DFT results

| Formula | Space group | System | Functional | Remark | Isotropic component of the aluminum-27 hyperfine interaction [MHz] | b(²⁷Al) = (A$_∥$ − A$_{iso}$)/2 [MHz] |
|---|---|---|---|---|---|---|
| w-AlN | - | substitutional Zr impurity at the Al site complexed with a substitutional Ge impurity at the Al site, charge -1, spin 1/2, about Cs symmetry, nucleus: Al with 4 N at 1.85 to 1.90 Å, 3.34 Å from the atom with the most spin, mean of 2 alike | r2SCAN on HSE06 geometries | the isotropic part lacks core polarization | 23.1 | 1.40 |
| alpha-Al$_2$O$_3$ | R$\bar{3}$c | substitutional Si impurity at the Al site complexed with a substitutional Ca impurity at the Al site, charge +1, spin 1/2, about C1 symmetry, nucleus: Al with 6 O at 1.85 to 1.99 Å, 1.87 Å from the atom with the most spin | HSE06 hybrid DFT | the isotropic part lacks core polarization | -11.9 | 0.76 |